We ran the Wannier-Mott model (on r²SCAN's masses and permittivity) on GaAlSeS2 (Imm2) and found that its Wannier-Mott exciton radius is 10.4 angstrom and its Wannier-Mott exciton binding energy is 0.142 eV.

When YScS3 (Cmcm) is calculated with r²SCAN+rVV10, the calculated density is 3.73 g/cm³, the formation energy ΔE_cp relative to the most competing phases is -6 meV atom⁻¹ and the atomisation energy per atom is 5.89 eV per atom. Experiment gives YScS3 (orthorhombic, Pna21) a density of 3.63 g/cm³ (single crystal, X-ray density).